First-principles data

hybrid DFT (HSE06) run on monoclinic HfO₂ (P2₁/c), substitutional C on the O site complexed with an O vacancy defect, at O sites with 4 Hf neighbors (average 2.20 Å) and 3 Hf neighbors (average 2.08 Å), spin moment 0 μB in the 0 charge state and 1 μB in the -1 charge state finished: mass-weighted displacement ΔQ between charge states 0 and -1 = 3.34 amu^½ Å, maximum atomic displacement between charge states 0 and -1 = 0.16 angstrom
hybrid DFT (HSE06) run on sapphire (Al₂O₃), substitutional Zn on the Al site complexed with H in an interstitial position, net spin moment: 2 μB for charge +2, 1 μB for charge +1 (remark: it has rearranged away from the named sites) finished: mass-weighted displacement ΔQ between charge states +2 and +1 = 6.54 amu^½ Å, maximum atomic displacement between charge states +2 and +1 = 0.77 angstrom
hybrid DFT (HSE06) run on β-N₄Si₃, Si-on-N antisite complexed with H in an interstitial position, N site in a shell of 3 Si, mean radius 1.74 Å, charge states -1 and -2 with net moments of 1 μB and 0 μB respectively, the -2 state being metastable (remark: one charge is never the lowest (negative U); the pair isn't bound at some charges) finished: mass-weighted displacement ΔQ between charge states -1 and -2 = 2.77 amu^½ Å, maximum atomic displacement between charge states -1 and -2 = 0.39 angstrom
DD-r2SCAN run on wurtzite GaN, substitutional F on the N site complexed with substitutional Sc on the Ga site, net spin moment: 0 μB for charge +2, 1 μB for charge +1 (remark: one charge is never the lowest (negative U)) finished: mass-weighted displacement ΔQ between charge states +2 and +1 = 4.00 amu^½ Å, maximum atomic displacement between charge states +2 and +1 = 0.73 angstrom